DFT results

With r2SCAN+rVV10, we obtain for Na2PaPo3 (C2/m) an average Bader volume of Na of 10.5 Å3, an average Bader volume of Pa of 24.7 Å3 and an average Bader volume of Po of 53.8 Å3.